Simulation summary

compound  system  theory  remark  result
cleavage of adsorbed BHOC(CF₃)(CHC(CF₃)(O)) into surface-bound hexafluoroacetylacetonate and BH on the (211) face of iridium  hfac: hexafluoroacetylacetonate  harmonic transition-state theory on optB88-vdW//rev-vdW-DF2  the same calculation in rev-vdW-DF2 missed its lab check on barriers  log10(k1/s⁻¹), forward step, T = 200 °C 3.0; log10(k1/s⁻¹), forward step, T = 300 °C 4.8; log10(k1/s⁻¹), forward step, T = 400 °C 6.1; log10 of the reverse rate constant in s⁻¹ at 300 °C, per site at unit coverages 2.3
loss of one I atom from adsorbed BI₃ to the Mo(111) surface, leaving BI₂* and I*  -  harmonic transition-state theory on optB88-vdW//rev-vdW-DF2  the same calculation in rev-vdW-DF2 missed its lab check on barriers; no saddle was found on the path; a reactant or product has no intact minimum; further bonds break past the saddle  log10(k1/s⁻¹), forward step, T = 200 °C 12.6; log10(k1/s⁻¹), forward step, T = 300 °C 12.7; log10(k1/s⁻¹), forward step, T = 400 °C 12.8; log10 of the reaction probability per gas-surface collision at 300 °C 0.0
reaction Ru(tmm)(CO)3* + O* → Ru(CH2C(CH)CH2)(CO)3* + OH* on Ru(0001) precovered with 10.1 O per nm²  1.59 nm² cell, tmm: trimethylenemethane  harmonic transition-state theory on r2SCAN+rVV10//rev-vdW-DF2  the same calculation in rev-vdW-DF2 missed its lab check on clean surfaces' barriers; may be too fast, as any rise to the separated fragments isn't counted  log10(kf/s⁻¹) at 200 °C, per site at unit coverages -3.2; log10(kf/s⁻¹) at 300 °C, per site at unit coverages -0.5; log10(kf/s⁻¹) at 400 °C, per site at unit coverages 1.5
cyclo[CH(O)CHCHCHCHCH]* → C₆H₆* + O* on Rh(211)  -  harmonic transition-state theory on rev-vdW-DF2  this method missed its lab check on barriers  log10(k1/s⁻¹), forward step, T = 200 °C 6.7; log10(k1/s⁻¹), forward step, T = 300 °C 7.8; log10(k1/s⁻¹), forward step, T = 400 °C 8.7; log10 of the reverse rate constant in s⁻¹ at 300 °C, per site at unit coverages -2.8